Calculated properties

Q: What does PBE give for NiSbS (P213, No. 198)?
A: The density of states within about 0.4 eV of the Fermi level is 0.463 states/eV per atom.

Task: estimate the revTPSS result for ZrTa4C5 (R-3m, No. 166).
Answer: density of states within about 0.4 eV of the Fermi level 0.274 states/eV per atom

Task: estimate the PBEsol result for a Se atom occupying a P lattice site (site 5 of 5) in TaWMo3P5 (P3m1, No. 156) (20% Se).
Answer: density of states within about 0.4 eV of the Fermi level 0.492 states/eV per atom

Task: estimate the PBE+D3(BJ) result for a Bi atom occupying a Te lattice site (next to 3 Ta) in TaWSe2Te2 (P3m1, No. 156) (1 in 8) (remark: doubtful: the average over energy may be far from the value at the Fermi level itself, and can even change the other way).
Answer: density of states within about 0.4 eV of the Fermi level 0.366 states/eV per atom

Task: estimate the r²SCAN result for a Zn atom occupying an Au lattice site in A15 Ti3Au (1 in 8).
Answer: density of states within about 0.4 eV of the Fermi level 0.996 states/eV per atom

Q: What does PBE+D4 give for a neutral In-site vacancy in rock-salt InN (Fm-3m, No. 225) (32-atom cell) (remark: doubtful)?
A: The density of states within about 0.4 eV of the Fermi level is 0.384 states/eV per atom.

Task: estimate the PBEsol result for a Pt atom occupying a Co lattice site in CoP3 skutterudite (1 in 8) (remark: doubtful).
Answer: density of states within about 0.4 eV of the Fermi level 0.168 states/eV per atom

Q: What does r²SCAN+rVV10 give for Ti2Ru2IrRhAl2 (I4mm, No. 107)?
A: The density of states within about 0.4 eV of the Fermi level is 0.247 states/eV per atom.

Q: What does r²SCAN give for TiNiCd (P-62m) (remark: doubtful: it relaxed to a cell whose proportions differ from the given one's by over 8%)?
A: The density of states within about 0.4 eV of the Fermi level is 0.951 states/eV per atom.

Task: estimate the r²SCAN result for ThRu2B2 (Fddd, No. 70).
Answer: density of states within about 0.4 eV of the Fermi level 0.321 states/eV per atom

Task: estimate the r²SCAN+rVV10 result for neutral interstitial Au in AuInO2 (R-3m, No. 166) (28-atom cell).
Answer: density of states within about 0.4 eV of the Fermi level 0.073 states/eV per atom

Q: What does r²SCAN give for a Nb atom occupying a Hf lattice site in HfWCN (P3m1, No. 156) (1 in 9)?
A: The density of states within about 0.4 eV of the Fermi level is 0.351 states/eV per atom.